Calculated properties

compound & space group & method & remark & avg. distance from Cd to its 14 NNs [Å] \\
\hline
orthorhombic Cd$_{2}$Mn$_{6}$V$_{3}$Zn & Cmmm, no. 65 & r2SCAN & doubtful & 2.952 \\